Simulation summary

DFT-r2SCAN run on KSbO3-type Os₃Bi₃O₁₁, (1 0 0) surface plane finished: surface energy = 1.0 J/m2